DFT results

Crystal, System, Functional, Remark, Molecular ΔE_ads (negative for binding) [eV]
hydroxylated m-ZrO₂(-111) with 4.5 × 10¹⁴ bridging OH/cm², "bis(dimethylamino)dimethylsilane adsorbed, simulation cell cross-section 1.33 nm²", ωB97M-V//r2SCAN+rVV10, not checked against measurements; includes a rearrangement of the surface, -1.74
a-Al₂O₃ with a surface OH coverage of 7.2 per nm², "MoCl5 adsorbed on a full inhibitor layer of phenol (bound by phenol + OH* → C6H5O* + H2O; 3.6 per nm²), less one molecule per cell,, simulation cell cross-section 1.11 nm²", optB88-vdW//r2SCAN+rVV10, not checked against measurements; one patch of a glass that a learned potential made; the slab has a lower form, -1.42
clean Ru(0001), "RuO4 adsorbed on a full inhibitor layer of acetic acid (bound by AcOH → C2H3O2* + ½ H2; 7.6 per nm²), simulation cell cross-section 1.57 nm²", optB88-vdW//r2SCAN+rVV10, "not checked against measurements; the adsorbed precursor is ionized, so this holds only at about one per cell", -1.17
bare TiN(100), "tricarbonyl(trimethylenemethane)ruthenium adsorbed on a full inhibitor layer of CF3COOH (bound by CF3COOH → C2O2F3* + ½ H2; 5.6 per nm²), less one molecule per cell,, 1.78 nm² cell", rev-vdW-DF2//r2SCAN+rVV10, not checked against measurements; its electronic state is in doubt, -0.48
clean Mo(110), "Mo(CO)6 adsorbed on a full inhibitor layer of trimethylamine (bound by NMe3 → C3H8N* + ½ H2; 3.3 per nm²), less one molecule per cell,, simulation cell cross-section 1.54 nm²", r2SCAN+rVV10, not checked against measurements, -0.68
a-HfO₂ with a surface OH coverage of 6.7 per nm², "MoCl5 adsorbed on a full inhibitor layer of ethanol (bound by EtOH + OH* → C2H5O* + H2O; 5.9 per nm²), simulation cell cross-section 1.19 nm²", optB88-vdW//r2SCAN+rVV10, not checked against measurements; one patch of a glass that a learned potential made, -0.91
clean W(110), "dicarbonyl(methylcyclopentadienyl)(nitrosyl)molybdenum adsorbed on a full inhibitor layer of (dimethylamino)trimethylsilane (bound by SiMe3(NMe2) → SiC5H14N* + ½ H2; 2.0 per nm²), less one molecule per cell,, simulation cell cross-section 1.48 nm²", optB88-vdW//r2SCAN+rVV10, not checked against measurements, -5.54
a-SiO₂ with a surface OH coverage of 4.1 per nm², "MoO2Cl2 adsorbed on a full inhibitor layer of acetylacetone (enol) (bound by Hacac → C5H7O2* + H*; 0.7 per nm²), simulation cell cross-section 1.45 nm²", ωB97M-V//r2SCAN+rVV10, not checked against measurements; one patch of a glass that a learned potential made; the slab has a lower form, -0.93
amorphous Si₃N₄ with 4.3×10¹⁴ cm⁻² NH₂ and 4.3×10¹⁴ cm⁻² NH, "dicarbonyl(cyclopentadienyl)cobalt adsorbed, simulation cell cross-section 1.16 nm²", r2SCAN+rVV10, not checked against measurements; one patch of a glass that a learned potential made; the slab has a lower form, -0.75
bare Cu(111), "tricarbonyl(trimethylenemethane)ruthenium adsorbed on a full inhibitor layer of diethyl sulfide (bound by Et2S → C4H9S* + ½ H2; 2.7 per nm²), less one molecule per cell,, 1.48 nm² cell", optB88-vdW//r2SCAN+rVV10, "not checked against measurements; the inhibitors move aside, over an unknown barrier", -0.27
buckled-dimer p(2×2) phase of the clean (100) face of silicon, "Si3H8 adsorbed, simulation cell cross-section 1.18 nm²", optB88-vdW//r2SCAN+rVV10, not checked against measurements, -0.90
OH-terminated a-WO₃ (4.1 OH/nm²) as a model for tungsten native oxide, "tris(acetylacetonato)ruthenium adsorbed, simulation cell cross-section 1.46 nm²", HSE06-D3(BJ)//r2SCAN+rVV10, not checked against measurements; one patch of a glass that a learned potential made, -1.46